* TaTi3Mo5 (space group Cm): PET-OMat-S (machine-learned potential) Voigt–Reuss–Hill shear modulus 37.48 GPa, Hill-averaged Young's modulus 105.2 GPa, highest Gamma-point phonon wavenumber of the calculated cell 257.8 cm^-1, ΔH_mix relative to Ti4Mo5 (Fmmm) and Ta4Mo5 (Fmmm) 2.287 meV/atom, Poisson's ratio from the Hill-averaged bulk and shear moduli 0.403, polycrystalline longitudinal sound velocity 5.016 km s⁻¹
* ZnSiO3 ilmenite, Zn-site Ag, 1/8 substitution: HSE computed largest spacing between adjacent energy levels near the Fermi level 3.255 eV, computed energy of the lowest unoccupied state relative to the highest occupied state 1.433 eV, net μ_spin per cell 1 μ_B, highest spin magnetic moment among all atomic sites 0.545 μ_B
* Al1 As7 Ga5 In1 (space group No. 160), neutral As monovacancy (site 4 of 7), 42-atom cell, μi = μi(pure element): AM05 (remark: doubtful: it includes the strain energy of another functional's geometry) defect formation energy 3.02 eV
* Ag1 Al1 S2 (space group No. 156), Ag-site Hg, 1/9 substitution: r²SCAN+rVV10 substitution energy 1.09 eV
* Nb4 S5 Se3 (space group No. 8): HSE06+D3(BJ) computed E_gap 0.00 eV
* B4 Mn1(010) slab (space group No. 58), slab thickness = 10.7 Å: mBEEF (remark: doubtful) total magnetic moment per atom 0.21 μ_B/atom
* Au1 O2 Rb5 Te1 (space group No. 123): MACE-MPA-0 (machine-learned potential) formation energy from the elements -1.09 eV/atom
* Ga3 N8 Sc5 (space group No. 10): r²SCAN unit-cell parameter a 5.354 Å, unit-cell edge length b 6.251 Å, c-axis length 5.416 Å
* O10 Sn2 Ti1 Zn2 Zr1 (space group No. 8): SevenNet-0 (machine-learned potential) K0 141 GPa
* O3 S1 (space group No. 14), O-site P (site 2 of 3), 1/24 substitution: vdW-DF-cx (remark: doubtful: it includes the strain energy of another functional's geometry) substitution energy 4.57 eV
* Hf1 Mo2 Si8 W1 (space group No. 65), neutral Si monovacancy (next to 1 Hf, 4 Mo and 5 Si), 24-atom cell, μi = μi(pure element): r²SCAN defect formation energy 2.73 eV
* Al2 Cr1 Cu1 Pt2 Ti2 (space group No. 115): r²SCAN unit-cell parameter a 4.286 Å, c-axis length 6.138 Å